Mg$_{4}$STe$_{3}$ in R3m by r2SCAN → heat of formation -1.16 eV per atom
HfZrSi$_{2}$O$_{8}$ in I$\bar{4}$, +1.2% biaxial strain in the (001) plane by HSEsol → calculated min. direct gap 6.115 eV
BaN$_{6}$ (barium diazide) in Fddd by r2SCAN (remark: doubtful: two programs disagree under PBEsol) → length of lattice vector c 12.47 Å
Sr4H5F3 in P-43m by r2SCAN → polycrystalline longitudinal elastic wave velocity v$_{l}$ 5.118 km s⁻¹, transverse wave speed c$_{T}$ in a polycrystalline solid 2.980 km s⁻¹, elastic-constant Debye temperature T$_{D}$ 386.8 K
Zr$_{2}$VIn in P4/mmm by HSE06 → elastic stiffness c13 91.83 GPa, elastic stiffness c33 129.9 GPa, elastic stiffness c44 31.73 GPa, isotropic Poisson ratio (VRH) 0.360, polycrystalline longitudinal elastic wave velocity v$_{l}$ 4.692 km s⁻¹, transverse wave speed c$_{T}$ in a polycrystalline solid 2.194 km s⁻¹
chalcopyrite CuInSe2 in I-42d by r²SCAN+rVV10 (remark: doubtful: the gap is so narrow that the bands may be crossed or inverted) → calculated electronic band gap 0.04 eV [measured: band gap = 0.99 eV (chalcopyrite)]
FrNiH in Cmcm by BEEF-vdW → lowest optical phonon frequency at Γ (imaginary shown as negative) 32.52 1/cm
NaBiSeTe in R3m by r2SCAN → cell volume per atom 29.8 Å³/atom